| compound | space group | system | functional | remark | result |
|---|---|---|---|---|---|
| Fe₅Co₆Si | Immm | neutral iron vacancy defect (v_Fe) (site 2 of 3), cell size N_atoms = 24 | r2SCAN meta-GGA | - | mean outward relaxation of the nearest neighbours around the defect 0.013 Å; maximum atomic displacement in the host lattice 0.035 Å |
| NiCu₆Zn | P4/mmm | neutral nickel vacancy defect (v_Ni), cell size N_atoms = 32 | r2SCAN meta-GGA | - | mean outward relaxation of the nearest neighbours around the defect -0.015 Å; maximum atomic displacement in the host lattice 0.016 Å |
| Re4Al11 | P-1 | neutral Al vacancy (site 4 of 6), 30-atom cell | r2SCAN meta-GGA | - | mean outward relaxation of the nearest neighbours around the defect -0.066 Å; maximum atomic displacement in the host lattice 0.440 Å |
| BaCeN₂ | P6₃/mmc | neutral nitrogen vacancy defect (v_N), cell size N_atoms = 32 | DFT (PBEsol) | - | mean outward relaxation of the nearest neighbours around the defect 0.083 Å; maximum atomic displacement in the host lattice 0.087 Å |
| Co3NiO8 | R-3m | neutral Ni-on-Co antisite, 24-atom cell | r²SCAN+rVV10 | - | mean outward relaxation of the nearest neighbours around the defect 0.002 Å |
| Co₂Pt₃Ni₄ | C2/m | neutral platinum vacancy defect (v_Pt) (next to 3 Co, 7 Ni and 2 Pt), cell size N_atoms = 36 | DFT (PBEsol) | - | mean outward relaxation of the nearest neighbours around the defect -0.056 Å; maximum atomic displacement in the host lattice 0.099 Å |
| HfZr₂PtTe₈ | P3m1 | neutral zirconium vacancy defect (v_Zr) (site 2 of 2), cell size N_atoms = 36 | r²SCAN+D3(BJ) | doubtful: the cell's symmetry or starting geometry may have kept it from a lower structure | mean outward relaxation of the nearest neighbours around the defect 0.309 Å; maximum atomic displacement in the host lattice 0.778 Å |
| RbLaMo2O8 | P4/nnc | neutral O vacancy, 24-atom cell | HSE06 hybrid DFT | - | mean outward relaxation of the nearest neighbours around the defect 0.259 Å; maximum atomic displacement in the host lattice 0.262 Å |
| GaAl₂N₂As | P1 | neutral nitrogen vacancy defect (v_N) (next to 3 Al and 1 Ga), cell size N_atoms = 24 | r2SCAN meta-GGA | - | mean outward relaxation of the nearest neighbours around the defect 0.158 Å; maximum atomic displacement in the host lattice 0.435 Å |
| Zr₂Pd₃Te₁₀ | P1̄ | neutral antisite palladium on the tellurium sublattice (Pd_Te) (site 1 of 5), cell size N_atoms = 30 | rVV10 | - | mean outward relaxation of the nearest neighbours around the defect -0.044 Å; maximum atomic displacement in the host lattice 0.873 Å |
| La2YLuO6 | P21/c | neutral Lu-on-Y antisite, 40-atom cell | HSE06 hybrid DFT | - | mean outward relaxation of the nearest neighbours around the defect -0.024 Å; maximum atomic displacement in the host lattice 0.032 Å |
| Ba2GeTe5 | Cm | neutral Ge vacancy, 32-atom cell | DFT (PBEsol) | - | mean outward relaxation of the nearest neighbours around the defect -0.544 Å; maximum atomic displacement in the host lattice 2.435 Å |
| Ni₆InGa | P4/mmm | neutral antisite gallium on the indium sublattice (Ga_In), cell size N_atoms = 32 | r2SCAN meta-GGA | - | mean outward relaxation of the nearest neighbours around the defect -0.066 Å; maximum atomic displacement in the host lattice 0.084 Å |
| InAl₄As₂Sb₃ | Cm | neutral antisite indium on the arsenic sublattice (In_As) (site 2 of 2), cell size N_atoms = 30 | DFT (PBEsol) | - | mean outward relaxation of the nearest neighbours around the defect 0.139 Å; maximum atomic displacement in the host lattice 0.224 Å |
| Ge2VF8 | C2/m | neutral F vacancy (next to 1 V), 33-atom cell | rVV10 | - | mean outward relaxation of the nearest neighbours around the defect 0.416 Å; maximum atomic displacement in the host lattice 0.992 Å |
| ScAuOSe | P2₁ | neutral antisite selenium on the gold sublattice (Se_Au) (2-fold site), cell size N_atoms = 32 | DFT (PBEsol) | - | mean outward relaxation of the nearest neighbours around the defect 0.128 Å |
| HfTiGe₂O₈ | Cm | neutral germanium vacancy defect (v_Ge) (site 1 of 2), cell size N_atoms = 36 | HSE06 hybrid DFT | - | mean outward relaxation of the nearest neighbours around the defect 0.109 Å; maximum atomic displacement in the host lattice 0.424 Å |
| Ba3Cu3Si2 | R-3m | neutral Ba vacancy (14-fold site), 32-atom cell | r2SCAN meta-GGA | - | mean outward relaxation of the nearest neighbours around the defect -0.090 Å; maximum atomic displacement in the host lattice 0.930 Å |
| WMoSe3Te | Pmm2 | neutral W vacancy (next to 4 Se and 2 Te), 24-atom cell | r²SCAN+rVV10 | - | mean outward relaxation of the nearest neighbours around the defect 0.010 Å; maximum atomic displacement in the host lattice 0.254 Å |
| MgTiCu4 | P4/mmm | neutral Mg-on-Ti antisite, 24-atom cell | r2SCAN meta-GGA | - | mean outward relaxation of the nearest neighbours around the defect 0.012 Å; maximum atomic displacement in the host lattice 0.014 Å |
| TaNbSn4 | I4/mcm | neutral Nb-on-Sn antisite, 24-atom cell | r2SCAN meta-GGA | - | mean outward relaxation of the nearest neighbours around the defect -0.061 Å; maximum atomic displacement in the host lattice 0.432 Å |
| In₃Al₂AsSb₄ | C2 | neutral antisite indium on the antimony sublattice (In_Sb) (next to 1 Al and 3 In), cell size N_atoms = 30 | r2SCAN meta-GGA | - | mean outward relaxation of the nearest neighbours around the defect -0.022 Å; maximum atomic displacement in the host lattice 0.261 Å |
| YScCu | I4mm | neutral antisite yttrium on the scandium sublattice (Y_Sc), cell size N_atoms = 27 | r2SCAN meta-GGA | - | mean outward relaxation of the nearest neighbours around the defect 0.129 Å; maximum atomic displacement in the host lattice 0.130 Å |
| Y₂Sc₃InN₆ | Pmm2 | neutral scandium vacancy defect (v_Sc) (site 3 of 3), cell size N_atoms = 24 | r2SCAN meta-GGA | - | mean outward relaxation of the nearest neighbours around the defect 0.237 Å; maximum atomic displacement in the host lattice 0.247 Å |
| Hf₈C₂N₃ | C2/m | neutral carbon vacancy defect (v_C), cell size N_atoms = 26 | r2SCAN meta-GGA | - | mean outward relaxation of the nearest neighbours around the defect 0.036 Å; maximum atomic displacement in the host lattice 0.107 Å |
| ZrNb2N3 | R32 | neutral Nb-on-Zr antisite, 48-atom cell | r2SCAN meta-GGA | - | mean outward relaxation of the nearest neighbours around the defect -0.035 Å; maximum atomic displacement in the host lattice 0.037 Å |
| Mg₂Zr₄CN | P3̄m1 | neutral antisite nitrogen on the carbon sublattice (N_C), cell size N_atoms = 32 | r2SCAN meta-GGA | - | mean outward relaxation of the nearest neighbours around the defect -0.013 Å; maximum atomic displacement in the host lattice 0.022 Å |
| CaH2O2 | P-3m1 | neutral H vacancy, 45-atom cell | r²SCAN+D3(BJ) | - | mean outward relaxation of the nearest neighbours around the defect 0.020 Å; maximum atomic displacement in the host lattice 0.200 Å |
| Ca₃Cu₂Ga₉ | C2/m | neutral gallium vacancy defect (v_Ga) (6-fold site), cell size N_atoms = 28 | r2SCAN meta-GGA | - | mean outward relaxation of the nearest neighbours around the defect 0.041 Å; maximum atomic displacement in the host lattice 0.324 Å |
| RbLiCl₂ | P4/nmm | neutral rubidium vacancy defect (v_Rb), cell size N_atoms = 32 | r2SCAN meta-GGA | - | mean outward relaxation of the nearest neighbours around the defect 0.026 Å; maximum atomic displacement in the host lattice 0.139 Å |
| Mg₃Zn₃S₄Se₂ | Cm | neutral zinc vacancy defect (v_Zn) (site 2 of 3), cell size N_atoms = 36 | HSE06 hybrid DFT | - | mean outward relaxation of the nearest neighbours around the defect -0.225 Å; maximum atomic displacement in the host lattice 1.079 Å |
| Rh4Ni | I4/mmm | neutral Ni vacancy, 25-atom cell | r2SCAN meta-GGA | - | mean outward relaxation of the nearest neighbours around the defect -0.020 Å; maximum atomic displacement in the host lattice 0.035 Å |